{"formula": "ScZrIr2", "sg": "P4/mmm", "xc": "PET-OMat-S (machine-learned potential)", "volume per atom [Å³ per atom]": 17.5}
{"formula": "MgHfNiZn", "sg": "F-43m, no. 216", "xc": "r2SCAN+rVV10", "volume per atom [Å³ per atom]": 15.5}
{"formula": "Nb3V5Pd", "sg": "Imm2, no. 44", "xc": "DFT (PBEsol)", "volume per atom [Å³ per atom]": 14.7}
{"formula": "CsKNiCl5", "sg": "Imm2, no. 44", "xc": "DFT (r2SCAN)", "volume per atom [Å³ per atom]": 30.5}